Crystal	Space group	System	Theory	Remark	Result
amorphous-phase InGaZnO4	-	Ga atom (bonded to 4 O; 3.54 Å from the defect) at an O vacancy holding two H (charge +2; as one H on metal and a hydroxyl; the missing O was bonded to 2 Ga and 1 Zn; nearest metals Ga at 1.8 Å, Ga at 1.9 Å, Zn at 2.5 Å, Zn at 3.9 Å and Ga at 3.9 Å)	r²SCAN	such values missed their lab check; a learned potential made the glass	⁷¹Ga quadrupolar coupling constant C_Q -8.6 MHz; EFG tensor asymmetry 0.41
α-quartz SiO2	P3221	Zr on Si's site next to a vacancy of O, charge 0, atom: Zr with 3 O at 1.92 to 1.94 Å, part of the defect	r²SCAN	the vacancy's electrons may be shared out unevenly	ground-state Bader charge of Zr 2.41 e
monoclinic HfO2	-	Ni_Hf center, charge -1, spin 1/2, about C1 symmetry, nucleus: Hf with 7 O at 2.04 to 2.25 Å, 3.78 Å from the atom with the most spin	DD-PBE0 on HSE06 geometries	hardly checked against measurements for such a metal; the ground state is unsure; the isotropic part lacks core polarization	¹⁷⁷Hf Fermi contact hyperfine interaction -4.16 MHz; dipolar ¹⁷⁷Hf hyperfine coupling constant T (A∥ = a_iso + 2T) -0.92 MHz